Computed values

Within PBEsol, ordered Ga0.4Al0.6As0.2Sb0.8(11-20) surface in R3m, no. 160 (t_film = 4.3 Å) is found to have a calculated lowest direct band-gap energy E_dir of 1.399 eV.
Within PBEsol, AlInScYN4 in Pm, no. 6 is found to have a CBM effective mass of 0.34 mₑ.
A substitutional Si impurity at the P site (Si_P) in NbP (niobium phosphide) in I41md, no. 109 (substitution level 1/18) was studied in PBEsol, where its substitution energy E_sub equals 1.6 eV.
Within HSE06@PBE, a (110)-oriented surface of hafnon (hafnium silicate) (t_film = 7.0 Å) is found to have a calculated VBM–CBM gap of 6.1 eV. When bulk HfSiO4 (amorphous) is measured, the band gap is 6.0 eV.
A substitutional Zn impurity at the Al site (Zn_Al) (site 3 of 5) in ordered AlP0.4As0.6 in R3m, no. 160 (substitution level 1/15) was studied in r2SCAN, where its substitution energy E_sub equals 1.5 eV.
cubic strontium stannate in Pm-3m, no. 221 was studied in PBE, where its Hill-averaged shear modulus GH equals 87.98 GPa, its VRH Young's modulus equals 218.9 GPa, its second-order elastic constant C11 equals 276.7 GPa, its second-order elastic constant C12 equals 75.63 GPa, its second-order elastic constant C44 equals 80.47 GPa and its VRH Poisson's ratio equals 0.244.
anti-CdI2-type dititanium oxide(10-10) surface (t_film = 10.3 Å) was studied in PBE, where its average nearest-neighbor distance ⟨dNN⟩ equals 2.079 Å, its vertical distance between the film's topmost and bottommost nuclei equals 9.023 Å and its shortest interatomic distance d_min equals 2.000 Å.
A substitutional Sn impurity at the In site (Sn_In) in AlInCO in P3m1, no. 156 (substitution level 1/9) was studied in PBEsol (remark: doubtful), where its electronic DOS in a window of about ±0.4 eV centered on the Fermi energy equals 0.082 states/eV per atom.